Within MACE-MPA-0 (machine-learned potential), CoAuAg2 intermetallic [R3m, No. 160] is found to have a formation energy of 0.22 eV/atom.

Rb2P3N3 [Fmmm] was studied in PBEsol, where its formation energy equals 0.11 eV/atom.

CdSiN2 [I-42d, No. 122] was studied in r2SCAN, where its formation energy equals -0.73 eV/atom.

Within PET-OMAD-S (machine-learned potential), TiRuW2N4 [Amm2] is found to have a formation energy of -0.63 eV/atom.

Within vdW-DF3-opt1, YScAuAg intermetallic [F-43m, No. 216] is found to have a formation energy of -0.60 eV/atom.

MgCu2Zn2O5 [R3m] was studied in SevenNet-l3i5 (machine-learned potential), where its formation energy equals -1.22 eV/atom.

Within PBEsol, SnSi5C6 [P3m1, No. 156] is found to have a formation energy of -0.01 eV/atom.

Within LDA, ScTiCu4SiAl [P4/mmm] (remark: doubtful: it includes the strain energy of another functional's geometry) is found to have a formation energy of -0.37 eV/atom.

Within PBEsol, the potassium zirconium hydride K2ZrH6 [P-62m, No. 189] is found to have a formation energy of -0.39 eV/atom.

Within PET-OMat-S (machine-learned potential), CuRh2Al4 intermetallic [Cmmm, No. 65] is found to have a formation energy of -0.69 eV/atom.

Within LDA, HfV2Al4 intermetallic [I4/mmm, No. 139] (remark: doubtful: it includes the strain energy of another functional's geometry) is found to have a formation energy of -0.33 eV/atom.

Within LDA, Na2HgSiS2Se2 [Fmm2] is found to have a formation energy of -0.72 eV/atom.

Within HSE06, Sr3Cr2O6 [I4/mmm] is found to have a formation energy of -2.59 eV/atom.

B6NP5 [Pmm2] was studied in PBEsol, where its formation energy equals -0.39 eV/atom.

Within LDA, the sodium cadmium chloride Na2CdCl4 [Cmmm, No. 65] is found to have a formation energy of -1.89 eV/atom.

Within LDA, the yttrium hafnium nitride Y2HfN3 [I4/mmm, No. 139] is found to have a formation energy of -2.39 eV/atom.

Within PET-OMat-S (machine-learned potential), IrNiCuAl3 [P4mm] is found to have a formation energy of -0.61 eV/atom.

Within LAK, the lithium tin selenide Li2SnSe3 [Imm2, No. 44] is found to have a formation energy of -0.95 eV/atom.

KCaBiI6 [P312] was studied in LDA, where its formation energy equals -1.39 eV/atom.

Within r2SCAN+D3(BJ)-ATM+SOC, LuRb3BrCl5 [P1, No. 1] is found to have a formation energy of -2.43 eV/atom.

Within PBEsol, the titanium tantalum nickel silicide TiTaNi2Si2 [Amm2, No. 38] is found to have a formation energy of -0.44 eV/atom.

InSn7 [I-42m] was studied in PET-OMAD-S (machine-learned potential), where its formation energy equals -0.01 eV/atom.

Within LDA, Au2AgIn intermetallic [C2/m, No. 12] (remark: doubtful: it includes the strain energy of another functional's geometry) is found to have a formation energy of -0.14 eV/atom.

CdPb2TeO6 [Fm-3m, No. 225] was studied in LDA (remark: doubtful: it includes the strain energy of another functional's geometry), where its formation energy equals -1.34 eV/atom.

Ga5In3Se5S3 [P3m1, No. 156] was studied in LDA (remark: doubtful: it includes the strain energy of another functional's geometry), where its formation energy equals -0.56 eV/atom.

the rubidium lithium thallium antimonide RbLiTlSb [R3m, No. 160] was studied in r2SCAN, where its formation energy equals -0.50 eV/atom.

Within PBEsol, LiPtAl2 [Fm-3m] is found to have a formation energy of -0.84 eV/atom.

Within BEEF-vdW, Ag2CuSiSSe3 [Cm] is found to have a formation energy of -0.24 eV/atom.

the osmium thallium chloride OsTlCl6 [R-3m, No. 166] was studied in PET-OMat-S (machine-learned potential) (remark: doubtful: it relaxed to a cell whose proportions differ from the given one's by over 8%), where its formation energy equals -0.81 eV/atom.

Within MACE-MPA-0 (machine-learned potential), Nb4N4S3O [P1] is found to have a formation energy of -0.92 eV/atom.

the barium lead telluride BaPbTe2 [R-3m, No. 166] was studied in PET-MAD-S 1.6 (machine-learned potential), where its formation energy equals -1.30 eV/atom.

Within RPA@r2SCAN, the tungsten ruthenium silicide WRuSi2 [P-6m2, No. 187] is found to have a formation energy of -0.17 eV/atom.